crystal & symmetry & system & functional & remark & highest-frequency Γ mode without LO–TO splitting [1/cm] \\
\hline
tetragonal LaScZn$_2$ & #123 & - & DFT-r2SCAN & without LO-TO splitting & 195 \\
tetragonal Ca$_3$BN$_3$ & #123 & - & DFT-HSE06 & without LO-TO splitting & 1742 \\
CaSnSi2O7 & C2 & - & r2SCAN+D3(BJ) & without LO-TO splitting & 1030 \\
trigonal Sn$_3$Be$_3$Se$_4$Te$_2$ & #156 & - & DFT-r2SCAN & without LO-TO splitting & 544 \\
Li2Mg2TlGaO6 & C2 & +1.5% biaxial strain in the (001) plane & r2SCAN+D3(BJ) & without LO-TO splitting & 592 \\
orthorhombic Ni$_2$CuAl$_3$ & #65 & under 20 GPa pressure & EAM (force field) & without LO-TO splitting & 390 \\
hexagonal LiPtGa & #194 & - & DFT-r2SCAN & without LO-TO splitting & 451 \\
tetragonal NbRuNiAl & #119 & under 8 GPa pressure & PET-OMat-S (machine-learned potential) & without LO-TO splitting & 345 \\